amorphous SiO2 with 4.1 OH/nm², reaction O-H* + HfCp2Cl2 → O-Hf(C5H5)2Cl* + HCl (HfCp2Cl2 = dichlorobis(cyclopentadienyl)hafnium), in-plane cell area 1.45 nm² by optB88-vdW//r2SCAN+rVV10 (remark: r2SCAN+rVV10 missed its lab check on barriers; a lower path may exist; one patch of a glass that a learned potential made; the slab has a lower form) -> transition-state energy (relative to the separated reactants) -0.53 eV